Simulation summary

r2SCAN run on Lu2MnIr4As3 (space group P-4m2) (remark: not the ground state) finished: density of electronic states g(E) within roughly 0.2 eV on either side of the Fermi level = 0.420 states/eV per atom, DOS spin polarization near EF = -24.54 %, largest atomic spin magnetic moment = 3.590 μ_B
HSE06 run on AgBiSiSe4 (space group I-4) finished: average electron effective mass = 0.50 mₑ
r2SCAN run on Ti-Cu-Al compound Ti2CuAl (space group Pmmm), +1.5% isotropic strain within the (001) plane finished: longest Al bond length in the first coordination shell = 2.913 angstrom, εzz (z normal to the (001) plane) = -1.059 %
r²SCANh run on CdGaSbS (space group R3m), +3% biaxial strain in the (11-20) plane finished: calculated Eg (direct) = 0.518 eV
PBEsol+DMFT run on Cr-Sn compound CrSn (space group P2_13) (remark: not the ground state) finished: calculated electronic band gap = 0.00 eV
optPBE-vdW run on Rh-Li compound Rh3Li2 (space group R-3m) finished: atomic volume = 14.5 Å^3/atom
SevenNet-l3i5 (machine-learned potential) run on Ag2GeS3 (space group Cmc2_1), +1.6% isotropic strain within the (100) plane finished: E_strain = 2.016 meV atom⁻¹, half-trace of the in-plane stress tensor (compression negative) = 0.844 GPa
PBEsol run on Pb3MgS4 (space group P4/mmm), +1% biaxial strain in the (001) plane (remark: doubtful: the gap is so narrow that the bands may be inverted) finished: average electron effective mass = 0.13 mₑ